[HSE06] Tl2MgSiSe4 (No. 121), lattice fixed to that of MgTl2SiTe4: average nearest-neighbor distance = 2.662 Å, average distance from the Se site to its 2 nearest neighbors = 2.510 Å
[r2SCAN] Ag2Al2Se3Te (C2): lattice constant a = 12.64 Å, length of lattice vector b = 6.042 Å, c-axis lattice parameter = 6.164 Å, calculated density = 5.050 g/cm^3, average nearest-neighbor distance = 2.494 Å, lattice parameter β (conventional cell) = 117.7 °
[PBEsol] ZrLu2Mg2 (No. 139): elastic stiffness constant C33 = 74.00 GPa, elastic stiffness constant C44 = 53.19 GPa, Poisson's ratio (Hill) = 0.232, longitudinal wave velocity of the polycrystalline aggregate = 3.807 km/s, vt (polycrystal) = 2.249 km/s, Debye temperature derived from elastic moduli = 255.7 K
[AK13] MgPb4S5 (Immm): hole eff. mass (directional harmonic avg.) = 0.311 mₑ
[PBEsol] full-Heusler AlFe2Ta (No. 225): Poisson's ratio (Hill) = 0.242, longitudinal wave velocity of the polycrystalline aggregate = 6.426 km/s, vt (polycrystal) = 3.750 km/s, Debye temperature derived from elastic moduli = 534.0 K
[PBEsol] NaCaP (P-62m): hole eff. mass (directional harmonic avg.) = 0.437 mₑ, polycrystalline shear modulus in the Voigt-Reuss-Hill approximation = 33.22 GPa, VRH Young's modulus = 80.14 GPa, elastic stiffness constant C11 = 85.20 GPa, elastic stiffness constant C12 = 24.48 GPa
[HSE06] GaBr2I (P63/mmc), -1% biaxial strain in the (11-20) plane: calculated band gap = 1.81 eV
[SCAN+rVV10] Mg2PbS3 (P-3m1): electron band mass = 0.42 mₑ
[r²SCAN+D3(BJ)-ATM] scheelite-type lutetium vanadate, biaxially strained by +0.5% in the (110) plane: mean high-frequency relative permittivity = 4.826, static refractive index n(0) averaged over directions = 2.197
[HSE12s] AgGeSeS2 (No. 12), biaxially strained by -1.5% in the (001) plane: near-Fermi-level density of states (DOS, window half-width ≈ 0.2 eV) = 0.515 states/eV per atom
[HSE06] GaInTi6 (No. 187): formation energy per atom = -0.23 eV/atom
[r2SCAN] La2Ag5PtAl4 (Cmmm): formation energy per atom = -0.42 eV/atom
[HSE06] AlYIn (No. 194): formation energy per atom = -0.55 eV/atom
[PBEsol] CuRhTi4 (No. 123): near-Fermi-level density of states (DOS, window half-width ≈ 0.2 eV) = 0.584 states/eV per atom, polycrystalline shear modulus in the Voigt-Reuss-Hill approximation = 70.45 GPa, VRH Young's modulus = 183.3 GPa, elastic stiffness constant C11 = 255.5 GPa, elastic stiffness constant C12 = 99.58 GPa, elastic stiffness constant C13 = 122.0 GPa
[PBEsol] AlGa5N6 (No. 157): formation energy per atom = -0.73 eV/atom
[r²SCANh] BaLi4Sb2 (No. 166): calculated band gap = 1.24 eV
[HSE06] Zn2Mg6N (No. 225): minimum optical phonon frequency ω_min at the Γ point (imaginary modes negative) = 77.87 1/cm
[HSE06] Ga2TiHf (No. 123) (remark: doubtful: it includes the strain energy of another functional's geometry): formation energy per atom = -0.48 eV/atom
[r2SCAN] HfSi2GeO8 (Cmm2), at 1.5 GPa: static εr = 26.7
[MS1] ZrCaSe2 (No. 194): cell volume per atom = 23.0 Å³/atom
[WC] Ga2Al2SrBaO8 (No. 147), biaxially strained by +1% in the (0001) plane: E(ε) − E(0) = 1.881 meV per atom, mean in-plane stress (negative in compression) = 2.100 GPa
[rev-vdW-DF2] Sr2SCl2 (No. 166): elastic stiffness constant C13 = 11.12 GPa, elastic stiffness constant C33 = 21.18 GPa, elastic stiffness constant C44 = 7.29 GPa, Poisson's ratio (Hill) = 0.268
[HSE06] PtNiTa6 (No. 200): formation energy per atom = -0.28 eV/atom
[PBEsol] CuIrZr4 (No. 65): formation energy per atom = -0.40 eV/atom